{"compound": "FeTiSiO5", "space_group": "Cc", "method": "r²SCAN+U", "energy of the lowest non-altermagnetic order relative to the lowest altermagnetic order [meV per magnetic atom]": -2.5}
{"compound": "MnFeAs", "space_group": "No. 36", "method": "DFT-r2SCAN", "energy of the lowest non-altermagnetic order relative to the lowest altermagnetic order [meV per magnetic atom]": 0.0}
{"compound": "VO₂", "space_group": "No. 216", "method": "r²SCAN+U", "energy of the lowest non-altermagnetic order relative to the lowest altermagnetic order [meV per magnetic atom]": -220.9}
{"compound": "NiMn₂Sb₂O₁₀", "space_group": "No. 136", "method": "r²SCAN+U", "energy of the lowest non-altermagnetic order relative to the lowest altermagnetic order [meV per magnetic atom]": -1.3}
{"compound": "CuFeO(AsO₄)", "space_group": "No. 58", "method": "DFT-r2SCAN", "energy of the lowest non-altermagnetic order relative to the lowest altermagnetic order [meV per magnetic atom]": -64.5}
{"compound": "YMnNi", "space_group": "No. 74", "method": "DFT-r2SCAN", "energy of the lowest non-altermagnetic order relative to the lowest altermagnetic order [meV per magnetic atom]": -134.3}
{"compound": "Y₂MnNi₂", "space_group": "No. 64", "method": "DFT-r2SCAN", "energy of the lowest non-altermagnetic order relative to the lowest altermagnetic order [meV per magnetic atom]": -7.4}
{"compound": "MnO", "space_group": "No. 136", "method": "r²SCAN+U", "energy of the lowest non-altermagnetic order relative to the lowest altermagnetic order [meV per magnetic atom]": -3.5}
{"compound": "CrNbO₄", "space_group": "No. 109", "method": "r²SCAN+U", "energy of the lowest non-altermagnetic order relative to the lowest altermagnetic order [meV per magnetic atom]": -11.5}
{"compound": "CeMnCl₃F₃", "space_group": "No. 9", "method": "r²SCAN+U", "energy of the lowest non-altermagnetic order relative to the lowest altermagnetic order [meV per magnetic atom]": -2.2}
{"compound": "Li3Cr4O8", "space_group": "P1", "method": "r²SCAN+U", "energy of the lowest non-altermagnetic order relative to the lowest altermagnetic order [meV per magnetic atom]": -3.5}
{"compound": "RuTaO₄", "space_group": "No. 109", "method": "DFT-r2SCAN", "energy of the lowest non-altermagnetic order relative to the lowest altermagnetic order [meV per magnetic atom]": -13.6}